First-principles data

| compound | method | result |
|---|---|---|
| gas-phase protolysis Ti(N(CH3)2)3Cp + HCl → Ti(N(CH3)2)3Cl + CpH | ωB97X-D3(BJ) | S(products) − S(reactants) at 298 K and 1 bar 40.9 J/(mol K); ΔZPE of reaction 6.3 kJ/mol |
| metathesis reaction WH2Br3 + BH3 → WH3Br2 + BH2Br in the gas phase | ωB97X-D3(BJ) | S(products) − S(reactants) at 298 K and 1 bar 11.3 J/(mol K); ΔZPE of reaction 2.2 kJ/mol |
| gas-phase protolysis Ti(NH2)2CpCl + NH3 → Ti(NH2)3Cp + HCl | ωB97X-D3(BJ) | S(products) − S(reactants) at 298 K and 1 bar -2.1 J/(mol K); ΔZPE of reaction -9.2 kJ/mol |
| bimolecular gas-phase abstraction step SiH3 + VCl4 → SiH3Cl + VCl3 | ωB97X-D3(BJ) | S(products) − S(reactants) at 298 K and 1 bar 14.0 J/(mol K) |